DFT results

Within r²SCAN, orthorhombic GaBeMg (210) (Pnma) is found to have a surface energy of 0.94 J/m2.